First-principles data

r2SCAN+rVV10 run on Fe₄S₃ in Pmma finished: largest atomic magnetic moment = 2.99 μB, spontaneous magnetization = 0.00 T, magnitude of the spin polarisation P at the Fermi energy = 0.00 %
r2SCAN meta-GGA run on Mn7C in Pmm2 (remark: the magnetic order is undecided) finished: net magnetic moment μ = 0.5 μB per atom